With DFT-PBEsol, we obtain for anatase TiO₂ co-doped with 1 Ca and 2 Ta on Ti sites per 8 formula units (lowest arrangement found, stress-free, space group P1) (remark: not checked against measurements) a lowest zone-center optical phonon (24-atom cell, no LO-TO splitting) of 44 cm-1 and a highest zone-center optical phonon (24-atom cell, no LO-TO splitting) of 914 cm-1.

Calculations on anatase TiO2 with 4 interstitial H and 1 Ti vacancy in 16 formula units (lowest arrangement found, stress-free, space group P-4) with DFT-PBEsol (remark: not checked against measurements) yield a lowest zone-center optical phonon (51-atom cell, no LO-TO splitting) of 70 cm-1 and a highest zone-center optical phonon (51-atom cell, no LO-TO splitting) of 2974 cm-1.

With DFT-PBEsol, we obtain for anatase TiO2 with 1 Lu for Ti and 1 Ta for Ti in 8 formula units (lowest arrangement found, stress-free, space group P2) (remark: not checked against measurements) a lowest zone-center optical phonon (24-atom cell, no LO-TO splitting) of 39 cm-1 and a highest zone-center optical phonon (24-atom cell, no LO-TO splitting) of 880 cm-1.

Calculations on TiO₂ in the rutile structure with Hf occupying 1 of the Ti sites in 8 formula units ((110) film clamped to the lattice of MoO2, space group Cm) with DFT-PBEsol (remark: not checked against measurements; for one orientation of the dopants) yield a lowest zone-center optical phonon (24-atom cell, no LO-TO splitting) of 49 cm-1 and a highest zone-center optical phonon (24-atom cell, no LO-TO splitting) of 817 cm-1.

Calculations on the perovskite phase of LaScO₃ ((001) film at +1% biaxial strain, space group P21/m) with DFT-PBEsol (remark: not checked against measurements) yield a lowest zone-center optical phonon (20-atom cell, no LO-TO splitting) of 89 cm-1 and a highest zone-center optical phonon (20-atom cell, no LO-TO splitting) of 650 cm-1.

With DFT-PBEsol, we obtain for anatase TiO₂ with 1 Ti replaced by Zr in a supercell of 8 formula units ((001) film at 0% biaxial strain, space group P-42m) (remark: not checked against measurements) a lowest zone-center optical phonon (24-atom cell, no LO-TO splitting) of 56 cm-1 and a highest zone-center optical phonon (24-atom cell, no LO-TO splitting) of 830 cm-1.

With DFT-PBEsol, we obtain for perovskite SrTiO3 with 1 Al for Ti and 1 F for O in 4 formula units (lowest arrangement found, stress-free, space group P4) (remark: not checked against measurements) a lowest zone-center optical phonon (20-atom cell, no LO-TO splitting) of 31 cm-1 and a highest zone-center optical phonon (20-atom cell, no LO-TO splitting) of 829 cm-1.

Calculations on (Al + Mo)-doped rutile TiO₂ (8-f.u. cell, Ti sites substituted with 2 Al and 1 Mo) (lowest arrangement found, stress-free, space group Imm2) with DFT-PBEsol (remark: not checked against measurements) yield a lowest zone-center optical phonon (24-atom cell, no LO-TO splitting) of 84 cm-1 and a highest zone-center optical phonon (24-atom cell, no LO-TO splitting) of 862 cm-1.

With DFT-PBEsol, we obtain for the perovskite phase of CaZrO₃ (stress-free, space group Pnma) (remark: not checked against measurements) a lowest zone-center optical phonon (20-atom cell, no LO-TO splitting) of 87 cm-1 and a highest zone-center optical phonon (20-atom cell, no LO-TO splitting) of 759 cm-1.

With DFT-PBEsol, we obtain for Ba₃Ti₂O₇ (Ruddlesden-Popper) ((001) film at -2% biaxial strain, space group I4/mmm) (remark: not checked against measurements) a lowest zone-center optical phonon (24-atom cell, no LO-TO splitting) of 76 cm-1 and a highest zone-center optical phonon (24-atom cell, no LO-TO splitting) of 770 cm-1.

With DFT-PBEsol, we obtain for rutile TiO2 with 2 Y for Ti and 1 O vacancy in 8 formula units (lowest arrangement found, (110) film clamped to the lattice of RuO2, space group Cm) (remark: not checked against measurements; the rutile cell is partly reconstructed; for one orientation of the dopants) a lowest zone-center optical phonon (23-atom cell, no LO-TO splitting) of 80 cm-1 and a highest zone-center optical phonon (23-atom cell, no LO-TO splitting) of 848 cm-1.

Calculations on Ruddlesden-Popper Sr2TiO4 with 2 Hf for Ti in 4 formula units (lowest arrangement found, stress-free, space group P21/c) with DFT-PBEsol (remark: not checked against measurements) yield a lowest zone-center optical phonon (28-atom cell, no LO-TO splitting) of 63 cm-1 and a highest zone-center optical phonon (28-atom cell, no LO-TO splitting) of 820 cm-1.

With DFT-PBEsol, we obtain for a rutile cell of 16 TiO₂ formula units with 1 Ti replaced with Ca and 2 H inserted interstitially (lowest arrangement found, stress-free, space group P1) (remark: not checked against measurements; the rutile cell can't hold a distortion that may lower it) a lowest zone-center optical phonon (50-atom cell, no LO-TO splitting) of 66 cm-1 and a highest zone-center optical phonon (50-atom cell, no LO-TO splitting) of 3258 cm-1.

With DFT-PBEsol, we obtain for (La, Na) co-doped SrTiO₃ perovskite (1 La and 1 Na on Sr sites per 8 f.u.) (lowest arrangement found, stress-free, space group C2) (remark: not checked against measurements) a lowest zone-center optical phonon (40-atom cell, no LO-TO splitting) of 33 cm-1 and a highest zone-center optical phonon (40-atom cell, no LO-TO splitting) of 819 cm-1.

With DFT-PBEsol, we obtain for Ruddlesden-Popper Sr3Ti2O7 with 2 La for Sr and 2 Na for Sr in 2 formula units (lowest arrangement found, stress-free, space group Cc) (remark: not checked against measurements) a lowest zone-center optical phonon (24-atom cell, no LO-TO splitting) of 36 cm-1 and a highest zone-center optical phonon (24-atom cell, no LO-TO splitting) of 809 cm-1.

Calculations on perovskite SrTiO₃ with 3 Sr replaced by Ba in a supercell of 4 formula units (lowest arrangement found, (001) film clamped to the lattice of SrRuO3, space group P4mm) with DFT-PBEsol (remark: not checked against measurements; for one orientation of the dopants) yield a lowest zone-center optical phonon (20-atom cell, no LO-TO splitting) of 92 cm-1 and a highest zone-center optical phonon (20-atom cell, no LO-TO splitting) of 796 cm-1.

Calculations on a periodically repeated stack of (100)-oriented TiO₂ and ZrO₂ layers on a common anatase lattice (1 and 1 cation planes in turn, stress-free, space group P21/m) with DFT-PBEsol (remark: not checked against measurements) yield a lowest zone-center optical phonon (24-atom cell, no LO-TO splitting) of 50 cm-1 and a highest zone-center optical phonon (24-atom cell, no LO-TO splitting) of 804 cm-1.

With DFT-PBEsol, we obtain for rutile TiO2 with 1 La for Ti and 1 F for O in 16 formula units (lowest arrangement found, stress-free, space group Cm) (remark: not checked against measurements; the rutile cell is partly reconstructed; the rutile cell can't hold a distortion that may lower it) a lowest zone-center optical phonon (48-atom cell, no LO-TO splitting) of 40 cm-1 and a highest zone-center optical phonon (48-atom cell, no LO-TO splitting) of 811 cm-1.

With DFT-PBEsol, we obtain for the rutile phase of TiO₂ ((111) film at -0.5% biaxial strain, space group C2/m) (remark: not checked against measurements; its symmetry isn't settled) a lowest zone-center optical phonon (24-atom cell, no LO-TO splitting) of 8 cm-1 and a highest zone-center optical phonon (24-atom cell, no LO-TO splitting) of 803 cm-1.

Calculations on perovskite SrTiO₃ with 7 Ti replaced by Sn in a supercell of 8 formula units (one quasi-random cell, stress-free, space group P-1) with DFT-PBEsol (remark: not checked against measurements) yield a lowest zone-center optical phonon (40-atom cell, no LO-TO splitting) of 74 cm-1 and a highest zone-center optical phonon (40-atom cell, no LO-TO splitting) of 730 cm-1.

Calculations on TiO₂ (anatase, 12 f.u.) with 2 of the Ti sites occupied by Er and 1 of the O sites vacant (lowest arrangement found, stress-free, space group P1) with DFT-PBEsol (remark: not checked against measurements) yield a lowest zone-center optical phonon (35-atom cell, no LO-TO splitting) of 65 cm-1 and a highest zone-center optical phonon (35-atom cell, no LO-TO splitting) of 860 cm-1.

Calculations on perovskite SrTiO3 with 2 In for Ti and 1 O vacancy in 4 formula units (lowest arrangement found, stress-free, space group Cm) with DFT-PBEsol (remark: not checked against measurements) yield a lowest zone-center optical phonon (19-atom cell, no LO-TO splitting) of 40 cm-1 and a highest zone-center optical phonon (19-atom cell, no LO-TO splitting) of 788 cm-1.

Calculations on (Ca + Ta)-doped rutile TiO₂ (16-f.u. cell, Ti sites substituted with 1 Ca and 2 Ta) (lowest arrangement found, stress-free, space group P1) with DFT-PBEsol (remark: not checked against measurements; the rutile cell can't hold a distortion that may lower it) yield a lowest zone-center optical phonon (48-atom cell, no LO-TO splitting) of 55 cm-1 and a highest zone-center optical phonon (48-atom cell, no LO-TO splitting) of 839 cm-1.

With DFT-PBEsol, we obtain for perovskite KNbO3 (stress-free, space group R3m) (remark: not checked against measurements; one mode may be slightly unstable) a lowest zone-center optical phonon (20-atom cell, no LO-TO splitting) of 109 cm-1 and a highest zone-center optical phonon (20-atom cell, no LO-TO splitting) of 888 cm-1.

Calculations on perovskite SrTiO₃ with 4 Sr replaced by Ba in a supercell of 8 formula units (one quasi-random cell, (110) film at +2% biaxial strain, space group Cc) with DFT-PBEsol (remark: not checked against measurements; for one orientation of the dopants) yield a lowest zone-center optical phonon (40-atom cell, no LO-TO splitting) of 80 cm-1 and a highest zone-center optical phonon (40-atom cell, no LO-TO splitting) of 783 cm-1.

With DFT-PBEsol, we obtain for perovskite SrTiO3 with 7 Ca for Sr in 8 formula units (one quasi-random cell, stress-free, space group Pm) (remark: not checked against measurements) a lowest zone-center optical phonon (40-atom cell, no LO-TO splitting) of 50 cm-1 and a highest zone-center optical phonon (40-atom cell, no LO-TO splitting) of 801 cm-1.

Calculations on (Y + W)-doped rutile TiO₂ (8-f.u. cell, Ti sites substituted with 2 Y and 1 W) (lowest arrangement found, stress-free, space group Imm2) with DFT-PBEsol (remark: not checked against measurements) yield a lowest zone-center optical phonon (24-atom cell, no LO-TO splitting) of 46 cm-1 and a highest zone-center optical phonon (24-atom cell, no LO-TO splitting) of 908 cm-1.

With DFT-PBEsol, we obtain for the perovskite phase of LaLuO₃ ((001) film at +2% biaxial strain, space group P21/m) (remark: not checked against measurements) a lowest zone-center optical phonon (20-atom cell, no LO-TO splitting) of 72 cm-1 and a highest zone-center optical phonon (20-atom cell, no LO-TO splitting) of 629 cm-1.

With DFT-PBEsol, we obtain for perovskite-phase SrTiO₃ with Ta occupying 1 of the Ti sites and N occupying 1 of the O sites in 8 formula units (lowest arrangement found, stress-free, space group P1) (remark: not checked against measurements) a lowest zone-center optical phonon (40-atom cell, no LO-TO splitting) of 40 cm-1 and a highest zone-center optical phonon (40-atom cell, no LO-TO splitting) of 924 cm-1.

With DFT-PBEsol, we obtain for perovskite-type SrTiO₃ incorporating 1 Al on the Ti sublattice and 1 H in the interstices per 4 formula units (lowest arrangement found, stress-free, space group P1) (remark: not checked against measurements) a lowest zone-center optical phonon (21-atom cell, no LO-TO splitting) of 37 cm-1 and a highest zone-center optical phonon (21-atom cell, no LO-TO splitting) of 3048 cm-1.

Calculations on Ca₃Ti₂O₇ (Ruddlesden-Popper) ((001) film at -2% biaxial strain, space group Cmc21) with DFT-PBEsol (remark: not checked against measurements) yield a lowest zone-center optical phonon (24-atom cell, no LO-TO splitting) of 115 cm-1 and a highest zone-center optical phonon (24-atom cell, no LO-TO splitting) of 823 cm-1.

Calculations on perovskite CaTiO₃ with 1 Ti replaced by Ge in a supercell of 8 formula units (stress-free, space group P-1) with DFT-PBEsol (remark: not checked against measurements) yield a lowest zone-center optical phonon (40-atom cell, no LO-TO splitting) of 63 cm-1 and a highest zone-center optical phonon (40-atom cell, no LO-TO splitting) of 800 cm-1.